Computed values

SiO₂ on (001)-oriented Si₀.₇₅Ge₀.₂₅ strained to match the silicon lattice, interstitial H (charge -1; 4.3 Å into the amorphous SiO2 from the interface; nearest its centre are H at 0.0 Å, Si at 1.5 Å and O at 2.2 Å) in a stack by PBEsol on HSE06 geometries (remark: atoms' shifts narrowly missed their lab check; one small model of the interface; the alloy is an ordered stand-in) → defect-induced initial-state Si 2p core-level shift for one atom 1.5 Å from the defect center -1.71 eV, defect-induced initial-state O 1s core-level shift for one atom 2.2 Å from the defect center -1.74 eV, defect-induced initial-state O 1s core-level shift for one atom 2.3 Å from the defect center -1.82 eV, defect-induced initial-state O 1s core-level shift for one atom 2.4 Å from the defect center -1.47 eV, defect-induced initial-state O 1s core-level shift for one atom 2.7 Å from the defect center -0.83 eV, defect-induced initial-state Si 2p core-level shift for one atom 2.9 Å from the defect center -1.13 eV
CH₃C(CH)N* + O* → CH₂C(CH)N* + OH* on Mo(111) by harmonic transition-state theory on optB88-vdW//rev-vdW-DF2 (remark: the same calculation in rev-vdW-DF2 missed its lab check on barriers) → log10 of the forward rate constant in s⁻¹ at 200 °C, per site at unit coverages 1.3, log10 of the forward rate constant in s⁻¹ at 300 °C, per site at unit coverages 3.2, log10 of the forward rate constant in s⁻¹ at 400 °C, per site at unit coverages 4.6, common logarithm of the rate constant of the back reaction in s⁻¹ per site, at 300 °C and unit coverages 9.7
gaseous CNMe, name: methyl isocyanide by B2GP-PLYP-D3(BJ)//ωB97X-D3(BJ) (remark: not checked against measurements; the ion is at best metastable; a dipole-bound anion wouldn't show in this basis) → adiabatic electron affinity (anion is a weakly bound complex of fragments) -0.17 eV
reduced-density amorphous InGaZnO₄ (ρ = 5.53 g cm⁻³), O atom (bonded to 1 In and 3 Zn; to 1 In, 1 Ga and 2 Zn without the defect; 3.99 Å from the defect) at interstitial H (charge -1; as a hydroxyl; nearest metals Ga at 2.4 Å, Zn at 2.5 Å, Ga at 2.7 Å, In at 2.9 Å and Zn at 3.0 Å) by HSE06 on r2SCAN geometries (remark: such values missed their lab check; a learned potential made the glass; metals trap two of the electrons, and in HSE06 such forms are almost never as stable as charge +1; includes a lasting rearrangement of the glass) → nuclear quadrupole coupling constant C_Q of ¹⁷O 3.93 MHz
H* on Rh(111) with 6.0 pre-adsorbed N* per nm², lateral cell area: 1.01 nm² by rev-vdW-DF2 (remark: the layer rearranges into a lower form than its reference) → net Bader charge of the adsorbate -0.13 e, change in work function due to adsorption 0.00 eV, highest harmonic vibrational frequency of the adsorbate 1156 cm⁻¹
hydroxylated α-cristobalite SiO₂(101) with 4.9 single silanols per nm², reaction O-Zr(C5H5)(NMe2)2* + O3 → O-Zr(NMe2)2(C5H5O3)* (oxidant's insertion; following O-H* + ZrCp(NMe2)3 → O-Zr(C5H5)(NMe2)2* + HNMe2; the grafted Zr is bonded to one O of the surface), lateral cell area of 1.63 nm² by r2SCAN+rVV10 (remark: an electron probably moves on adsorption; the surface has already gained unpaired spins) → ΔZPE‡ (transition state minus adsorbed state) 0.00 eV, ΔZPE_ads before reaction 0.03 eV
reaction Ru(chd)* → Ru* + chd* on Ru(0001) precovered with 1.9 C6H6 per nm², 1.59 nm² cell, chd: 1,3-cyclohexadiene by rev-vdW-DF2 (remark: this method missed its lab check on clean surfaces' barriers; the saddle is mainly another motion than the bond's breaking) → barrier height from the adsorbed reactant to the transition state 2.34 eV, reverse barrier referenced to the products adsorbed separately 1.97 eV
gaseous AsCl2(OtBu), name: (tert-butoxy)dichloroarsine by binary-encounter-Bethe (BEB) theory on Hartree-Fock orbitals with an ωB97M-V threshold (remark: not checked against measurements) → electron-impact total ionization cross section (TICS) at 12 eV 0.253 Å², electron-impact total ionization cross section (TICS) at 15 eV 1.86 Å², electron-impact total ionization cross section (TICS) at 20 eV 6.44 Å², electron-impact total ionization cross section (TICS) at 30 eV 13.3 Å², electron-impact total ionization cross section (TICS) at 50 eV 19.2 Å², electron-impact total ionization cross section (TICS) at 70 eV 20.6 Å²
amorphous In-Zn oxide (In:Zn = 1:1), O atom (neighbours Zn at 1.90 Å (which has 4 O), Zn at 1.96 Å (4 O), In at 2.18 Å (5 O), In at 2.44 Å (6 O); 1.56 Å from the defect) at an O vacancy (charge +2; the missing O was bonded to 3 In and 2 Zn; nearest metals In at 2.0 Å, In at 2.4 Å, Zn at 2.5 Å, Zn at 2.7 Å and In at 2.7 Å), 1 eV broadening, energy scale calibrated to ZnO's measured peak by r2SCAN with a full core hole (remark: such values missed their lab check; a learned potential made the glass) → leading-edge position of the O K-edge XAS at σ_abs = 0.25 Mb 531.66 eV, normalized first moment of the O K-edge XAS spectrum over 528–548 eV 538.34 eV, O K-edge XANES peak energy (peak 1 of 2) 533.1 eV, hν at the 2nd of 2 O K-edge absorption maxima 537.6 eV
hydrogen interstitial (H_i) in amorphous Ga-Zn oxide with Ga:Zn = 1:5, averaged over sites, E_F = CBM, ½H₂ reference by HSE06 (relaxed in HSE06) (remark: a learned potential made the glass; not checked against measurements; some of its traps are shallow in r2SCAN, and may ionise in a larger cell) → E_form, charge state -1 0.41 eV
bromine-modified In₂O₃(111) (bixbyite, bare starting surface, 0.6 substitutions/nm², each replacing one O with 2 Br), reaction O(surface) + 2 HBr(g) → 2 Br(surface) + H2O(g), A = 1.78 nm² per surface cell by rev-vdW-DF2//r2SCAN+rVV10 (remark: not checked against measurements) → mean energy of reaction for building up this coverage from zero -3.20 eV
Ag in place of one Co atom in the top plane of the ferromagnetic Co(0001) surface by r2SCAN+rVV10 on rescaled rev-vdW-DF2 geometries (remark: the same calculation in rev-vdW-DF2 missed its lab check on pure metals) → ΔE for host + Ag(s) → host with Ag replacing one Co + Co(s, ferromagnetic) 0.48 eV, energy of segregation from the corresponding site 4.0 Å deep to this site (negative if favorable) -1.25 eV